First-principles data

CoNiGe [P-62m], (10-10) surface, 11.4 Å film / hybrid DFT (HSE06) (remark: doubtful: it includes the strain energy of another functional's geometry) / surface energy σ -0.39 J/m^2
trigonal HfZr2Ru3 (10-10) [P-3m1], 7.9 Å thick film / WC (remark: doubtful: it includes the strain energy of another functional's geometry) / surface energy σ 2.71 J/m^2
Ti4Ta2C5 [C2/m], (110) surface, 8.8 Å film / PET-OMAD-S (machine-learned potential) / surface energy σ 3.03 J/m^2
orthorhombic Y2Ni2Ga (0 1 0) [Immm], 13.2 Å thick film / DFT (LDA) (remark: doubtful: it includes the strain energy of another functional's geometry) / surface energy σ 1.60 J/m^2
AgPb2ClBr4 [C2/m], (100) surface, 17.8 Å film / DFT (PBEsol) / surface energy σ 0.35 J/m^2
NiAgCu2 [R3m], (11-20) surface, 3.9 Å film / hybrid DFT (HSE06) (remark: doubtful: it includes the strain energy of another functional's geometry) / surface energy σ 1.14 J/m^2
rhombohedral YSc2Pd4In (10-10) [R-3m], 6.7 Å thick film / hybrid DFT (HSE06) (remark: doubtful: it includes the strain energy of another functional's geometry) / surface energy σ 1.33 J/m^2
rhombohedral KPtF6 (11-20) [R-3], 3.7 Å thick film / DFT (r2SCAN) / surface energy σ 0.15 J/m^2
LaRh2B2N [I4/mmm], (100) surface, 9.7 Å film / MS0 (remark: doubtful: it includes the strain energy of another functional's geometry) / surface energy σ 2.01 J/m^2
trigonal Y3ScC2Se2 (11-20) [P3m1], 7.3 Å thick film / HISS (remark: doubtful: it includes the strain energy of another functional's geometry) / surface energy σ 1.34 J/m^2
YWO4 [C2/c], (010) surface, 5.5 Å film / SG4 (remark: doubtful: it includes the strain energy of another functional's geometry) / surface energy σ 0.74 J/m^2
La2Rh [R-3m], (11-20) surface, 8.5 Å film / hybrid DFT (HSE06) (remark: doubtful: it includes the strain energy of another functional's geometry) / surface energy σ 0.90 J/m^2
tetragonal TiIr4Al5 (1 1 0) [P4/mmm], 8.3 Å thick film / DFT (PBEsol) / surface energy σ 2.18 J/m^2
tetragonal LaAu2ZnAl (1 0 0) [I-4m2], 4.2 Å thick film / DFT (PBEsol) / surface energy σ 1.27 J/m^2
hexagonal CoNi3 (11-20) [P-6m2], 4.9 Å thick film / SevenNet-0 (machine-learned potential) / surface energy σ 2.17 J/m^2
rhombohedral KAcSeTe (11-20) [R3m], 7.0 Å thick film / hybrid DFT (HSE06) / surface energy σ 0.59 J/m^2
orthorhombic Mg2ZrIr3 (0 1 0) [Cmmm], 20.1 Å thick film / BEEF-vdW / surface energy σ 2.15 J/m^2
hexagonal Ti2InN (10-10) [P6_3/mmc], 10.6 Å thick film / DFT (PBEsol) / surface energy σ 2.40 J/m^2
tetragonal Sc3RhNi2 (1 1 0) [P4/mmm], 6.6 Å thick film / PET-OMat-S (machine-learned potential) / surface energy σ 1.34 J/m^2
Hf6VAs2 [P-62m], (10-10) surface, 19.1 Å film / WC (remark: doubtful: it includes the strain energy of another functional's geometry) / surface energy σ 1.74 J/m^2
MgZrRh [Pnma], (001) surface, 8.2 Å film / DFT (LDA) (remark: doubtful: it includes the strain energy of another functional's geometry) / surface energy σ 1.92 J/m^2
cubic V (0 0 1) [Pm-3n], 4.1 Å thick film / hybrid DFT (HSE06) (remark: doubtful: it includes the strain energy of another functional's geometry) / surface energy σ 3.03 J/m^2 [experiment: V (bcc, Im-3m): mean surface energy 2.5 J/m²]
monoclinic KCl2 (0 1 0) [C2/m], 8.6 Å thick film / DFT (LDA) (remark: doubtful: it includes the strain energy of another functional's geometry) / surface energy σ 0.30 J/m^2
tetragonal CdHgS2 (1 0 0) [P-4m2], 6.2 Å thick film / r²SCAN+rVV10+SOC (remark: doubtful: it includes the strain energy of another functional's geometry) / surface energy σ 0.50 J/m^2